Relaxed structures from a DFT study of the gas-phase ligand exchange InF3 + SiCl(CH3)3 → InClF2 + SiF(CH3)3

They can include metastable forms and fragments. Learned potentials proposed many of the starting structures.

The products' complex (3 C, 1 Cl, 3 F, 9 H, 1 In and 1 Si atoms, singlet), relaxed in ωB97X-D3(BJ):
18
pbc="F F F"
In 1.965 2.142 0.149
F 0.157 2.864 0.025
F 1.123 0.159 0.709
F 2.648 1.557 -1.57
C -0.03 -2.338 0.287
H -0.913 -2.891 -0.072
H 0.13 -2.604 1.343
H 0.842 -2.676 -0.294
Si -0.299 -0.517 0.087
C -0.365 0.04 -1.673
H -1.188 -0.477 -2.194
H -0.547 1.123 -1.733
H 0.575 -0.185 -2.2
C -1.645 0.169 1.15
H -2.625 -0.204 0.811
H -1.651 1.268 1.081
H -1.516 -0.122 2.204
Cl 3.338 2.692 1.889

The reactants' complex (3 C, 1 Cl, 3 F, 9 H, 1 In and 1 Si atoms, singlet), relaxed in ωB97X-D3(BJ):
18
pbc="F F F"
In -0.13 0.337 -2.975
F 1.682 -0.343 -3.151
F -0.263 2.019 -1.985
F -1.419 -0.003 -4.38
C -0.128 -1.651 1.848
H 0.289 -1.309 2.809
H -1.151 -2.014 2.031
H 0.484 -2.493 1.49
Si -0.114 -0.249 0.636
C 1.582 0.265 0.116
H 2.167 0.506 1.02
H 1.547 1.164 -0.516
H 2.106 -0.532 -0.432
C -1.24 1.146 1.079
H -2.258 0.791 1.296
H -0.854 1.658 1.976
H -1.275 1.871 0.252
Cl -1.026 -1.162 -1.114
